CaZnCu4 (No. 65) | PBEsol (remark: doubtful) | energy relative to the composition-weighted average of CaZn5 and CaCu5 in their P6/mmm forms: -21.29 meV atom⁻¹